N2O on fluorinated anatase-phase TiO2(101) with terminal and bridging F densities of 5.2 and 5.2 nm⁻² (undissociated, 0.86 molecules/nm²) was studied in r2SCAN+rVV10, where its shortest nonbonded distance from adsorbate O to surface Ti equals 3.69 Å, its largest change in N-O bond length on adsorption equals 0.003 Å and its largest change in N-N bond length on adsorption equals -0.001 Å.